First-principles data

## NaNi2CoO6 [C2/m]
r2SCAN+U+rVV10 results
theoretical density: 4.46 g/cm³
energy above the lowest-energy combination of other phases: 6 meV per atom

## La2Th2UO10 [R-3m]
r²SCAN results
theoretical density: 8.69 g/cm³
cohesive energy: 7.46 eV per atom